compound; space group; theory; compression modulus [GPa]
Rb2HSeI; P21/m; DFT-PBEsol; 11
GaCd2NaSe4; Pmn21; DFT-PBEsol; 42
CsRbMg2Cl6; Fm-3m; PET-OMAD-S (machine-learned potential); 35
CsIrSe2; R3m; SevenNet-l3i5 (machine-learned potential); 59
CuSbSn; F-43m; DFT-r2SCAN; 68
GaIrZrMg; F-43m; DFT-PBEsol; 151
TaWInC; P-6m2; DFT-PBEsol; 193
In2Au3Ti; P4/mmm; MACE-MPA-0 (machine-learned potential); 79
Na2Cu2SeTe; P-6m2; DFT-PBEsol; 39
BiIn2As; I-42d; DFT-PBEsol; 44
Sn2PbCdS3Se; Pm; DFT-PBEsol; 40
Hg3SSe2; I-4m2; DFT-PBEsol; 54
InScN2; P2/m; PET-OMat-S (machine-learned potential); 177
Zn2HgSSe2; Imm2; PET-OMat-S+D3(BJ) (machine-learned potential); 60
Si2Sb2Te3Se3; P1; MACE-MPA-0+D3(BJ) (machine-learned potential); 23
SrIrFeB2; I-4m2; DFT-PBEsol; 95
SiBiSe3; R-3; PET-OMat-S+D3(BJ) (machine-learned potential); 26
Ca4N2HI; R-3m; PET-OMat-S (machine-learned potential); 50
Ag2Ga2S3Te; C2; revPBE0; 51
Pd2LaSi; R-3m; HISS; 106
AuMoZr2; P4/mmm; DFT-HSE06; 146
TeAsI; P63mc; DFT (LDA); 30
Mg2B; P-3m1; SevenNet-0 (machine-learned potential); 81
Cd4PbTe2Se3; Cm; PET-MAD-S 1.6+D3(BJ) (machine-learned potential); 31
Ti3In5; Pmmm; MACE-MPA-0 (machine-learned potential); 83
Al2CaO4; Cmcm; DFT-PBEsol; 190
AlAuLaSi2; I4mm; DFT-PBEsol; 103
GaCuPt; P63/mmc; DFT-PBEsol; 192
TiPtZn; Cmcm; SevenNet-l3i5 (machine-learned potential); 138
GaNiMo; Imma; DFT-PBEsol; 230
PtBaK2O4; I-4m2; DFT-PBEsol; 60
HfSrAs2O8; P-3m1; PET-OMat-S (machine-learned potential); 65